Computed values

| compound | symmetry | functional | bulk modulus [GPa] |
|---|---|---|---|
| ZrRu2Zn | P4/mmm | HSE12s | 198 |
| Rb2H2S | C2/c | GGA-PBEsol | 18 |
| Cu1 P3 Si2 | Imm2 | GGA-PBEsol | 105 |
| Hg1 S3 Se2 Zn4 | R3m | GGA-PBEsol | 67 |
| Ag1 Co4 Nb1 | F-43m | PET-OMat-S (machine-learned potential) | 170 |
| Ag1 Au1 Cs2 S4 Ti1 | C222 | GGA-PBEsol | 31 |
| Ca1 P4 Ru4 Sr3 | I4mm | PET-OMat-S (machine-learned potential) | 36 |
| Nb1 Sb2 Sn2 Zr1 | P4mm | HSE12 | 111 |
| Ge1 Nb4 Si3 Te4 | I-42m | rVV10 | 55 |
| Ir5 Nb3 | Amm2 | MACE-MPA-0 (machine-learned potential) | 301 |
| Cs2KBr3 | P-3m1 | PET-MAD-S 1.6 (machine-learned potential) | 12 |
| Mo1 Re1 S1 Se3 | P3m1 | HSE06+D3(BJ) | 66 |
| Ni2 Sn3 | P-3m1 | HSE | 91 |
| As1 N4 P1 Sr1 | Cc | GGA-PBEsol | 99 |
| B5 P4 Sb1 | Imm2 | GFN1-xTB (tight binding) | 153 |
| Ag1 Ca1 Cu1 La1 | F-43m | GGA-PBEsol | 54 |
| Ba1 O1 Te1 Zn1 | P63mc | GGA-PBEsol | 48 |
| CuCoP | F-43m | GGA-PBEsol | 190 |
| Cu2 Ge1 S2 Se1 | Imm2 | MACE-MPA-0 (machine-learned potential) | 63 |
| Al1 Cl1 Hg1 S1 | P3m1 | DFT-LDA | 26 |
| Hg1 Li2 S1 Se3 Si1 | Cm | GGA-PBEsol | 39 |
| B3 N2 P1 | C222 | GGA-PBEsol | 269 |
| B2 Mo2 Pt1 | Immm | MACE-MPA-0 (machine-learned potential) | 376 |
| Pt2 S2 Se2 Sn1 Te2 | Cm | rVV10 | 44 |